DFT results

Calculations on a P-on-O substitution in baddeleyite-type HfO₂ (O site in a shell of 3 Hf, mean radius 2.08 Å, charge states 0 and -1 with net moments of 1 μB and 0 μB respectively) with DD-r2SCAN (remark: one charge is never the lowest (negative U); such barriers missed their lab check, and real ones can be far lower) yield a classical electron trapping barrier from configuration-coordinate potential energy curves, defect charge 0 before capture of 0.86 eV and a Marcus barrier for electron capture in charge state 0 of 0.88 eV.